## a-InGaZnO4, O atom (bonded to 1 Ga and 3 Zn at 1.83 to 2.13 Å), undefected host, quenched structure no. 5
DFT-r2SCAN results
remark: such values missed their lab check; a learned potential made the glass
nuclear quadrupole coupling constant C_Q of ¹⁷O: -4.02 MHz
electric-field-gradient (EFG) asymmetry η: 0.37